Q: What does r2SCAN give for ScHfGaGe3 (scandium hafnium gallium germanide) in Amm2?
A: The modulus of rigidity (G) is 71 GPa and the modulus of elasticity is 173 GPa.

Task: estimate the r2SCAN+rVV10 result for CuSbS3 in R-3.
Answer: modulus of rigidity (G) 23 GPa and modulus of elasticity 58 GPa

Task: estimate the r2SCAN result for CaSn2O3 (calcium tin oxide) in Pnma.
Answer: modulus of rigidity (G) 16 GPa and modulus of elasticity 40 GPa

Task: estimate the r2SCAN+U result for W3TeO12 in P1.
Answer: modulus of rigidity (G) 78 GPa and modulus of elasticity 168 GPa

Task: estimate the r2SCAN+rVV10 result for CuAlSnSe4 (copper aluminum tin selenide) in I-4.
Answer: modulus of rigidity (G) 24 GPa and modulus of elasticity 60 GPa

Task: estimate the r2SCAN result for HfZrO4 in P-4m2.
Answer: modulus of rigidity (G) 63 GPa and modulus of elasticity 171 GPa

Q: What does r2SCAN+rVV10 give for LaSnO (lanthanum tin oxide) in P4/nmm?
A: The modulus of rigidity (G) is 35 GPa and the modulus of elasticity is 90 GPa.

Q: What does r2SCAN give for SrCu3Si2 (strontium copper silicide) in P6/mmm?
A: The modulus of rigidity (G) is 47 GPa and the modulus of elasticity is 122 GPa.

Task: estimate the r2SCAN result for GaVO4 (gallium vanadate) in Cmcm.
Answer: modulus of rigidity (G) 64 GPa and modulus of elasticity 160 GPa

Task: estimate the r2SCAN result for Sr3Pd3In intermetallic in Cmcm.
Answer: modulus of rigidity (G) 20 GPa and modulus of elasticity 52 GPa

Q: What does r2SCAN give for CuAs2O6 in C2/m?
A: The modulus of rigidity (G) is 57 GPa and the modulus of elasticity is 152 GPa.

Q: What does r2SCAN give for ordered Ga0.5Al0.5Sb in R3m?
A: The modulus of rigidity (G) is 33 GPa and the modulus of elasticity is 83 GPa.

Task: estimate the r2SCAN result for ThNiAg intermetallic in P-62m.
Answer: modulus of rigidity (G) 33 GPa and modulus of elasticity 90 GPa

Q: What does r2SCAN give for BaGeTeO6 in P-6c2?
A: The modulus of rigidity (G) is 48 GPa and the modulus of elasticity is 124 GPa.

Q: What does r2SCAN+rVV10 give for RbLuCdTe3 (rubidium lutetium cadmium telluride) in Cmcm?
A: The modulus of rigidity (G) is 15 GPa and the modulus of elasticity is 37 GPa.

Q: What does r2SCAN give for BeCu2GeTe4 in I-42m?
A: The modulus of rigidity (G) is 29 GPa and the modulus of elasticity is 74 GPa.

Q: What does r2SCAN+rVV10 give for AuGeTe in Pca2_1?
A: The modulus of rigidity (G) is 27 GPa and the modulus of elasticity is 73 GPa.

Q: What does r2SCAN give for Cu2InAlS4 in I-42m?
A: The modulus of rigidity (G) is 32 GPa and the modulus of elasticity is 85 GPa.

Q: What does r2SCAN+rVV10 give for ordered AlAs0.5P0.5 in I-42d?
A: The modulus of rigidity (G) is 48 GPa and the modulus of elasticity is 121 GPa.

Q: What does r2SCAN+rVV10 give for Li2MgH4 (lithium magnesium hydride) in Cmmm?
A: The modulus of rigidity (G) is 26 GPa and the modulus of elasticity is 61 GPa.

Task: estimate the r2SCAN+rVV10 result for SrGa4O7 (strontium gallium oxide) in C2/c.
Answer: modulus of rigidity (G) 36 GPa and modulus of elasticity 98 GPa

Q: What does r2SCAN give for Zr5O2N in C2/c?
A: The modulus of rigidity (G) is 110 GPa and the modulus of elasticity is 275 GPa.

Q: What does r2SCAN give for Ag2FeI4 (silver iron iodide) in I-42m?
A: The modulus of rigidity (G) is 5 GPa and the modulus of elasticity is 14 GPa.

Q: What does r2SCAN+U give for CrMnLaSr3O8 in Amm2?
A: The modulus of rigidity (G) is 87 GPa and the modulus of elasticity is 219 GPa.